## Ta4CrMn (Amm2)
GGA-PBEsol results
calculated band gap: 0.00 eV

## SiGe (P3m1, trigonal), substitutional sulfur on the germanium site (site 1 of 3), 1 out of 12
GGA-PBEsol results
energy of substitution: 0.74 eV

## Ba2YInSe5 (P21), Bi substituting for Se (next to 1 Y), 1 in 20
PET-OMat-S (machine-learned potential) results
energy of substitution: 3.34 eV

## Sr<sub>2</sub>Zn<sub>2</sub>HgAl (P-6m2, hexagonal)
HSE06 hybrid DFT results
density of electronic states g(E) within roughly 0.4 eV on either side of the Fermi level: 0.500 states/eV per atom

## Mg<sub>2</sub>Pd<sub>3</sub>Sb (11-20) (P-3m1, trigonal), d<sub>slab</sub> = 6.8 Å
HSE06 hybrid DFT results
calculated band gap: 0.00 eV

## Se, (001) surface slab, ~11 Å thick, outermost Se replaced by S
HSE12s results
calculated band gap: 0.00 eV

## NbMn<sub>2</sub>S<sub>6</sub> (C2/m, monoclinic)
r2SCAN+D3(BJ) results
density of electronic states g(E) within roughly 0.2 eV on either side of the Fermi level: 0.324 states/eV per atom
spin polarization P close to the Fermi level: -62.98 %
largest local spin magnetic moment μ<sub>spin</sub>: 2.869 Bohr magnetons

## Mg<sub>5</sub>Ni (P-62m, hexagonal), substitutional cobalt on the nickel site, 1 out of 6
HSE06 hybrid DFT results
density of electronic states g(E) within roughly 0.4 eV on either side of the Fermi level: 0.319 states/eV per atom
spin polarization P close to the Fermi level: -0.41 %
largest local spin magnetic moment μ<sub>spin</sub>: 2.090 Bohr magnetons

## IrSF (P3m1, trigonal), 2D slab, 1L
HSE06+D3(BJ) results
calculated minimum direct band gap: 3.523 eV

## Zn<sub>2</sub>In<sub>4</sub>Se<sub>5</sub>S<sub>3</sub> (Pm, monoclinic)
HSE06+D3(BJ) results
remark: doubtful: it includes the strain energy of another functional's geometry
mixing enthalpy with respect to R3m ZnIn<sub>2</sub>S<sub>4</sub> and R3m ZnIn<sub>2</sub>Se<sub>4</sub>: 2.266 meV atom⁻¹

## HfV<sub>6</sub>Ga<sub>6</sub> (Immm, orthorhombic), neutral gallium vacancy (7-fold site), 26 atoms per supercell, pure elements as reference
BEEF-vdW results
remark: doubtful: it includes the strain energy of another functional's geometry
formation enthalpy: 2.29 eV

## CaMnRuSi<sub>2</sub> (100) (I-4m2, tetragonal), d<sub>slab</sub> = 6.0 Å
HISS results
density of electronic states g(E) within roughly 0.2 eV on either side of the Fermi level: 0.307 states/eV per atom
largest local spin magnetic moment μ<sub>spin</sub>: 4.151 Bohr magnetons

## AuMg$_{3}$N (Pm$\bar{3}$m, No. 221), neutral $\mathrm{Va_{N}}$ defect, 40-atom host supercell, chemical potentials taken from the elemental phases
GGA-PBEsol results
remark: doubtful
formation enthalpy: 1.36 eV

## Y2Pt (Pnma), (001) surface, 13.1 Å film
GGA-PBEsol results
WF: 2.91 eV

## RuPtNi<sub>2</sub> (110) (P4/mmm, tetragonal), d<sub>slab</sub> = 5.6 Å
GGA-PBEsol results
calculated band gap: 0.00 eV

## RhSn<sub>2</sub> (101) (I4/mcm, tetragonal), d<sub>slab</sub> = 6.4 Å
HISS results
remark: doubtful: it includes the strain energy of another functional's geometry
surface energy σ: 0.93 J m-2